We ran ωB97M-V//ωB97X-D3(BJ) on the gas-phase DEA channel AlH(CF3) + e⁻ → AlH + CF3⁻ (remark: not checked against measurements) and found that its 0 K thermochemical threshold energy is -0.03 eV. When the gas-phase dissociative ionization e⁻ + Mo(CO)4(NMe3) → Mo(CO)4 + NMe3⁺ + 2 e⁻ is calculated with B2GP-PLYP-D3(BJ)//ωB97X-D3(BJ) (remark: not checked against measurements), the 0 K thermochemical threshold energy is 9.34 eV. We ran DFT-r2SCAN on Au on Si's site in diamond cubic Si (Fd-3m) (net spin 2 μB at charge +1 and 1 μB at charge 0) (remark: the spin is unsure; a lower electronic state was found; such values missed their lab check) and found that its Franck–Condon shift dFC in charge state +1, from the geometry of charge state 0 is 0.09 eV, its S (q = +1, from the q = 0 geometry) is 5.7, its effective harmonic phonon energy of the q = +1 potential energy curve in the +1/0 configuration coordinate diagram is 17 meV, its Franck–Condon shift dFC in charge state 0, from the geometry of charge state +1 is 0.08 eV, its S (q = 0, from the q = +1 geometry) is 4.0 and its effective harmonic phonon energy of the q = 0 potential energy curve in the +1/0 configuration coordinate diagram is 19 meV. When a C atom (bonded to 2 H, C and Si) of intact adsorbed Si(nPr)Cl3 on hydroxylated monoclinic HfO2(-111) surface (2.3 terminal OH/nm², 2.3 bridging OH/nm²) (coverage 0.76 per nm²) is calculated with HSE06 ΔSCF on r²SCAN+rVV10 geometries (remark: its lab check passed, but had no case like this; at best metastable, as a reacted form is lower), the EB(C 1s) (adsorbate-free surface E_vac = 0, calibrated to one experimental line) is 289.40 eV. We ran optB88-vdW//r²SCAN+rVV10 on the reaction N-H* + BCl3 → N-BCl2* + HCl on a-Si3N4 with 4.3 NH2/nm² and 4.3 NH/nm² (1.16 nm² cell) (remark: not checked against measurements; its edge-sharing tetrahedra may be unusually reactive; one patch of a glass that a learned potential made; the slab has a lower form) and found that its ΔE, separated reactants → separated products is -0.63 eV. When YZnSn (#194) (r2SCAN structure) is calculated with DFT-PBEsol, the resistivity–mean free path product for transport along a, constant-λ approximation is 37.7 ×10⁻¹⁶ Ω m², the (ρ₀λ)_c, constant mean free path is 85.0 ×10⁻¹⁶ Ω m² and the constant-mean-free-path ρλ (harmonic mean over the three principal axes) is 46.3 ×10⁻¹⁶ Ω m². We ran ωB97M-V/SMD//B3LYP-D4 on OH⁻ attack on a GaCl2(H2O)-SbH2 cluster representing GaSb with Ga–Sb bond rupture in aqueous medium (3 further explicit waters, etchant at 1 mol/L, hydrolysis) (remark: this method missed its lab check; includes the metal's uptake of water; the metal may hold too few waters) and found that its reactant complex (RC) electronic energy relative to infinitely separated reactants is -134.3 kJ/mol, its electronic energy of the transition state relative to the separated reactants (Ga-O forms, Ga-Sb breaks and 2 H transfers) is 46.8 kJ/mol and its ΔE_elec of the product complex vs. separated reactants is -108.5 kJ/mol. When the reaction BH2Cl* → BH2* + Cl* on Mo(111) is calculated with r²SCAN+rVV10//rev-vdW-DF2 (remark: the same calculation in rev-vdW-DF2 missed its lab check), the activation energy from the adsorbed reactant is 0.02 eV and the transition-state energy referenced to the vapour-phase reactant is -2.79 eV. When the gas-phase addition OsO4 + H2O → OsO3(OH)2 is calculated with ωB97X-D3(BJ), the activation entropy ΔS‡ at 298 K and 1 bar for the singlet pathway from isolated reactants is -135.4 J/(mol K) and the vibrational zero-point component of Δ‡H on the singlet PES referenced to the separated reactants is 0.9 kJ/mol. We ran B2GP-PLYP-D3(BJ)//ωB97X-D3(BJ) on the gas-phase dissociative ionization e⁻ + ZnCl2(PMe3) → ZnCl2⁺ + PMe3 + 2 e⁻ (remark: not checked against measurements) and found that its 0 K thermochemical threshold energy is 12.80 eV. We ran r²SCAN molecular dynamics on the recoil ejection of SiH from the surface of Si0.5Ge0.5(100)-2×1 passivated with one hydrogen atom per dimer atom (kick 25° from the outward normal at a random open azimuth to the group SiH as a whole, which has 3 Si-Ge bonds to the surface and whose Si lies 1.47 Å below the highest atom, 1.22 nm² cell at 0 K, one trajectory after a recoil of 8.095 eV) and found that its restoring force on SiH at 138.88 fs is -0.18 eV/Å and its restoring force on SiH at 178.57 fs is 0.35 eV/Å. We ran DFT-HSE06 on the (021) twin boundary in m-ZrO2 (remark: from thin grains and few k-points, so it can be tenths of an eV off; the two grains' band edges are offset, which narrows the gap; a lower structure may exist; may depend on the cell's size) and found that its calculated electronic band gap is 5.34 eV, its energy of the highest occupied state relative to the bulk valence-band top is -0.11 eV and its lowest unoccupied level relative to the bulk CBM is -0.02 eV. We ran CCSD(T)//PBE0-D3(BJ) on the gas-phase reaction SnH3(nPr) → SnH2 + C3H8 (remark: not checked against measurements) and found that its ΔrH(298 K) is 51.6 kJ/mol. When the reaction [C2H3O2]* + MoO2Cl2 → Cl* + [C2H3O2]MoO2Cl at a full inhibitor layer of acetic acid (bound by AcOH + OH* → C2H3O2* + H2O; 3.4 per nm²), less one molecule per cell, on amorphous SiO2 film surface with an areal OH density of 4.1/nm² (1.45 nm² cell) is calculated with r²SCAN+rVV10 (remark: not checked against measurements; one patch of a glass that a learned potential made; the slab has a lower form), the apparent barrier (transition state vs. separated reactants) is 0.69 eV, the ΔE‡ (from the adsorbed state) is 1.52 eV, the ΔE, separated reactants → adsorbed products is -0.74 eV and the ΔE, separated reactants → separated products is 0.26 eV. When V_O with NH added, near the amorphous SiO2/amorphous InGaZnO4 interface (0.8 Å into the amorphous InGaZnO4 from interface 1) is calculated with DFT-HSE06 (remark: one site in one model; shallow levels aren't counted; includes a wider rearrangement of the stack), the preferred charge state for a Fermi level at the valence band top of amorphous InGaZnO4 is 2 e and the stable charge state at the CBM of amorphous InGaZnO4 is 0.00 e. When thermal ALD of CoSi2 on Si-terminated CoSi2(111) from Co(tmeda)Cl2, then SiH4 (doses: 10 Pa for 2 s then 100 Pa for 10 s, with 5 s purges, tmeda: tetramethylethylenediamine) is calculated with a mean-field microkinetic model on rev-vdW-DF2 (worse than guessing on published processes) (remark: this model missed its lab check; growth from the precursor alone may be false; the precursor already loosens a ligand as it lands; the model has no sink for the precursor's carbon, so any that stays limits growth; no sign that the precursor is stable; some by-products' volatility is assumed; saturation is unsure, as dense layers rebuild the surface; the precursor may go on decomposing, so the real window may end far lower; a dose's limit may be the assumed depth at some temperatures), the highest temperature of the ALD window, scanned from 50 to 400 °C is 400 °C.